DFT results

With LAK on r2SCAN geometries, we obtain for an O atom (bonded to 4 In at 2.10 to 2.33 Å) (the lower in coupling of 2 such) in In₂O₃ (amorphous) (defect-free, quenched sample 5) (remark: such values missed their lab check; a learned potential made the glass) a C_Q (e²qQ/h) of ¹⁷O of -3.28 MHz.
Calculations on the point defect C_La in A-La₂O₃ (net spin 2 μB at charge -3 and 1 μB at charge -4) with HSE06 (remark: the same atoms are lower as another defect; such energies were too low in their lab check) yield a vertical photoionisation energy for electron release from charge state -4 of 2.01 eV.
With RPBE//rev-vdW-DF2, we obtain for the reaction Ru(acac)2(CO)2* + O* → Ru(acac)(CO)2* + CH3C(O)2CHC(CH3)O* on Ru(10-15) (acac: acetylacetonate) (remark: this method puts whole depositions too far uphill) a ΔE_rxn (species adsorbed separately) of -0.91 eV.
Calculations on an In atom (with a share of the trapped electrons; neighbours O at 2.13, 2.18, 2.22, 2.25 and 2.62 Å; nearest metal Zn at 2.74 Å; 1.96 Å from the defect) at an O vacancy (charge 0; the missing O was bonded to 3 In and 1 Zn; nearest metals Zn at 1.6 Å, In at 2.0 Å, In at 2.0 Å, In at 2.9 Å and In at 3.1 Å) in amorphous ternary oxide containing indium and zinc in a mole ratio of 1 to 1 with r2SCAN (remark: such values missed their lab check, which had only other elements; a learned potential made the glass) yield a nuclear quadrupole interaction constant C_Q(¹¹⁵In) of 246 MHz and an EFG asymmetry parameter η of 0.69.
With TASK on r2SCAN geometries, we obtain for heavily Se-doped In₂O₃ (Ia-3) with 2.08% substitution on the O sublattice (9.5×10²⁰ cm⁻³) (periodic array of neutral dopants, at the undoped r2SCAN lattice, no spin-orbit coupling) (remark: not checked against measurements) a dopant scattering strength for electrons 1.21 eV from the band edge at scattering vector 0.62 Å⁻¹, as rms matrix element times cell volume of 25 eV Å³.
Calculations on N on O's site next to a vacancy of Al in alpha-Al2O3 (space group R-3c) (charge -3, C1 symmetry, local vibrational mode: the only one) with PBEsol at r2SCAN's lattice (remark: its lab check passed, but had no case like this; may lie within the host's longitudinal optical band) yield a mode frequency (harmonic) of 915 cm⁻¹.
Calculations on Bi on Y's site in cubic Y2O3 (space group Ia-3) (charge -1, spin 1/2, on the Y site with 6 O at a mean 2.28 Å, about C3 symmetry, nucleus: O with 4 Y at 2.25 to 2.32 Å, 5.69 Å from the atom with the most spin, mean of 3 alike) with HSE06 (remark: this charge is never the stable one) yield an isotropic ¹⁷O HFCC of -1.31 MHz, an anisotropic part b of the ¹⁷O hyperfine interaction (A∥ = a_iso + 2b) of -0.29 MHz, an electric quadrupole interaction constant eQV_zz/h of O-17 of -0.84 MHz, an EFG asymmetry parameter η of 0.46, a N↑ − N↓ in the atom's Voronoi cell of 0.001 electrons and a local p-channel spin population (PAW-sphere projection) of 0.001 electrons.
Calculations on a single Co adatom at an A step (with a square microfacet) of Ag(111) with r2SCAN+rVV10 (remark: this method missed its lab check on metal adatoms) yield an adatom adsorption energy at the lower step edge, referenced to the isolated atom (negative if bound) of -3.321 eV.